{"compound": "TaW2Mo4", "space_group": "I4mm", "system": "(110) surface, 6.7 Å film", "method": "HSE", "calculated band gap [eV]": 0.00}
{"compound": "Ca₃W₂N₆ (calcium tungsten nitride)", "space_group": "I4/mmm", "system": "(101)-oriented surface, 3.8 Å thick film", "method": "HSE", "calculated band gap [eV]": 3.15}